Formula  System  Functional  Remark  Result
the gas-phase protolysis Ni(acac)2 + CH3CH(CH3)OH → Ni(CH3CH(CH3)O)(acac) + Hacac  Hacac: acetylacetone (enol), acac: acetylacetonate  r2SCAN-D4//ωB97X-D3(BJ)  the same calculation in ωB97M-V missed its lab check on transition metals' reaction enthalpies; a ground state's spin is unsure  enthalpy change of the reaction at 298 K 93.7 kJ mol⁻¹
metathesis reaction TaH(CH3O)4 + BH3 → TaH2(CH3O)3 + BH2OCH3 in the gas phase  -  PBE0-D3(BJ)//ωB97X-D3(BJ)  not checked against measurements  enthalpy change of the reaction at 298 K -10.6 kJ mol⁻¹
oxidative addition reaction Pt(CH3)2(CO)2 + CH3OH → PtH(CH3O)(CH3)2(CO)2 in the gas phase  -  ωB97M-V//ωB97X-D3(BJ)  this method missed its lab check on transition metals' reaction enthalpies; the path may end in a higher isomer of the product  enthalpy change of the reaction at 298 K 125.8 kJ mol⁻¹; ΔG_rxn (100 °C, 1 bar) 190.2 kJ mol⁻¹; ΔG_rxn (200 °C, 1 bar) 207.6 kJ mol⁻¹; ΔG_rxn (300 °C, 1 bar) 224.9 kJ mol⁻¹; ΔG_rxn (400 °C, 1 bar) 242.0 kJ mol⁻¹
gas-phase protolysis Ti(N(CH3)2)3Cp + CH3OH → Ti(N(CH3)2)3(CH3O) + CpH  -  PW6B95-D3(BJ)//ωB97X-D3(BJ)  the same calculation in ωB97M-V missed its lab check on transition metals' reaction enthalpies  enthalpy change of the reaction at 298 K 4.7 kJ mol⁻¹
reaction of WOCl3F with HF to form WOCl2F2 and HCl in the gas phase  -  CCSD(T)//ωB97X-D3(BJ)  the same calculation in ωB97M-V missed its lab check on transition metals' reaction enthalpies  enthalpy change of the reaction at 298 K -22.3 kJ mol⁻¹
gas-phase silylation Co(tmeda)Cl2 + SiHCl3 → Co(SiCl3)(tmeda)Cl + HCl  tmeda: tetramethylethylenediamine  r2SCAN-D4//ωB97X-D3(BJ)  not checked against measurements  enthalpy change of the reaction at 298 K 91.9 kJ mol⁻¹
metathesis reaction SiH2ClCH2CH3 + Zn(C2H5)2 → SiH2(CH2CH3)2 + Zn(C2H5)Cl in the gas phase  -  PBE0-D3(BJ)//ωB97X-D3(BJ)  not checked against measurements  enthalpy change of the reaction at 298 K -68.8 kJ mol⁻¹
metathesis reaction SnH2(CH3)2 + AlH3 → SnH3(CH3) + AlH2(CH3) in the gas phase  -  r2SCAN-D4//ωB97X-D3(BJ)  not checked against measurements  enthalpy change of the reaction at 298 K -24.9 kJ mol⁻¹
the gas-phase protolysis HfF4 + CH3SH → Hf(CH3S)F3 + HF  -  CCSD(T)//ωB97X-D3(BJ)  the same calculation in ωB97M-V missed its lab check on transition metals' reaction enthalpies  enthalpy change of the reaction at 298 K 91.0 kJ mol⁻¹
vapor-phase GeH2 insertion into a bond of GeCl4 producing GeH2ClGeCl3  -  ωB97M-V//ωB97X-D3(BJ)  -  enthalpy change of the reaction at 298 K -191.8 kJ mol⁻¹; ΔG_rxn (100 °C, 1 bar) -140.1 kJ mol⁻¹; ΔG_rxn (200 °C, 1 bar) -125.2 kJ mol⁻¹; ΔG_rxn (300 °C, 1 bar) -110.3 kJ mol⁻¹; ΔG_rxn (400 °C, 1 bar) -95.5 kJ mol⁻¹
reaction of SiHBr3 with H2 to form SiH2Br2 and HBr in the gas phase  -  CCSD(T)//ωB97X-D3(BJ)  -  enthalpy change of the reaction at 298 K 72.5 kJ mol⁻¹
gas-phase reaction CoCp(CO)2 + SiF(OSiH3)3 → CoF(CO)2 + Si(OSiH3)3(cyclo[CHCHCHCHCH])  second reactant: a molecular model of a fluoride; surface modeled: silica  ωB97M-V//ωB97X-D3(BJ)  not checked against measurements  enthalpy change of the reaction at 298 K 206.0 kJ mol⁻¹; ΔG_rxn (100 °C, 1 bar) 194.8 kJ mol⁻¹; ΔG_rxn (200 °C, 1 bar) 191.7 kJ mol⁻¹; ΔG_rxn (300 °C, 1 bar) 188.6 kJ mol⁻¹; ΔG_rxn (400 °C, 1 bar) 185.5 kJ mol⁻¹
metathesis reaction MoBr4 + AlI3 → MoBr3I + AlBrI2 in the gas phase  -  r2SCAN-D4//ωB97X-D3(BJ)  not checked against measurements  enthalpy change of the reaction at 298 K -10.3 kJ mol⁻¹
metathesis reaction WHBr4 + AlH3 → WH2Br3 + AlH2Br in the gas phase  -  CCSD(T)//ωB97X-D3(BJ)  not checked against measurements; strong spin-orbit coupling is left out  enthalpy change of the reaction at 298 K -82.9 kJ mol⁻¹
reaction of SnCl2I2 with HI to form SnClI3 and HCl in the gas phase  -  r2SCAN-D4//ωB97X-D3(BJ)  -  enthalpy change of the reaction at 298 K -19.7 kJ mol⁻¹
gas-phase reaction Mo(cyclo[CH2CHCHCHCHCHCH])(CO)2 + Si(OH)(CH3)(OSiH3)2 → MoH(cyclo[CH2CHCHCHCHCHCH])(OSi(CH3)(OSiH3)2)(CO)2  second reactant: a molecular model of a silanol beside a methyl; surface modeled: a low-k organosilicate  r2SCAN-D4//ωB97X-D3(BJ)  not checked against measurements; the path may end in a higher isomer of the product  enthalpy change of the reaction at 298 K -78.0 kJ mol⁻¹